Task: estimate the rev-vdW-DF2 result for an adatom of C on free-standing monolayer 2H-MoS2 (remark: the same atoms are lower as another defect; not checked against measurements).
Answer: formation energy when neutral (from graphite) 5.44 eV

Task: estimate the r²SCAN+rVV10 result for As_S point defect in suspended monolayer 2H-WS$_2$ (remark: not checked against measurements).
Answer: formation enthalpy of the neutral defect relative to solid As and α-S 2.37 eV

Task: estimate the HSE06 result for Pd on Mo's site in free-standing monolayer 2H-MoSe2 (remark: a hybrid suits the metal reservoir poorly; not checked against measurements).
Answer: formation energy in the neutral charge state with chemical potentials from fcc Pd and bcc Mo 4.07 eV

Task: estimate the rev-vdW-DF2 result for Cu on Te's site in free-standing monolayer 2H-MoTe2 (remark: not checked against measurements).
Answer: formation energy when neutral (from fcc Cu and solid Te) 2.70 eV

Q: What does HSE06 give for Br_Se point defect in suspended monolayer 2H-WSe$_2$ (remark: a lower bound, as the guest's own compounds aren't counted; not checked against measurements)?
A: The neutral defect formation energy under W-rich conditions, with μ_Br referenced to solid Br is 0.96 eV and the neutral defect formation energy under Se-rich conditions, with μ_Br referenced to solid Br is 1.94 eV.

Task: estimate the HSE06 result for Cd on Sn's site in free-standing monolayer 1T-SnS2 (remark: a lower bound, as the guest's own compounds aren't counted; not checked against measurements).
Answer: Sn-rich formation energy for charge state q = 0, with cadmium supplied from its hcp metal 1.77 eV and S-rich formation energy for charge state q = 0, with cadmium supplied from its hcp metal 0.41 eV